DFT results

Within r2SCAN, Si-site Ga in the core of the 90° Si-core Shockley partial in cubic SiC (F-43m, cubic) (Burgers vector 1/6⟨112⟩, line along ⟨110⟩, glide plane (111), core structure: glide set, with the double-period reconstruction, one defect per 12.3 Å of line) is found to have a distance from Ga to its nearest atom (in the bulk, charge -1) of 2.00 Å and a Löwdin charge of Ga (in the bulk, charge -1) of 0.53 e.
Within r2SCAN, P-site Ga in the core of the 90° P-core Shockley partial in cubic InP (F-43m, cubic) (Burgers vector 1/6⟨112⟩, line along ⟨110⟩, glide plane (111), core structure: glide set, with the double-period reconstruction, one defect per 16.7 Å of line) is found to have a distance from Ga to its nearest atom (in the bulk, charge 0) of 2.62 Å, a Löwdin charge of Ga (in the bulk, charge 0) of -0.33 e, a Hirshfeld moment of Ga (in the bulk, charge 0) of 0.50 μB and a relaxation volume (in the bulk, charge 0) of 8.8 Å³.